## pyrite-type SiN2, interstitial H (H_i), in the growth that favours it most
r2SCAN with HSE06 band edges results
formation energy with Fermi level in mid gap: 3.45 eV

## IrF4 (110) surface in Fdd2, #43, top layer half a plane of F, then half a plane of F and F, from the bulk band edges
r2SCAN results
electron affinity: 7.5 eV

## TiTa2S6 in C2/m, #12
r2SCAN+rVV10 results
calculated band gap: 0.0 eV

## RbY3F10 in Fm-3m, (100) surface, ending in Y over half a plane of Rb and 4 F
r2SCAN results
filled surface states above valence top: 0.13 eV
tensile surface stress averaged over directions: 0.4 N/m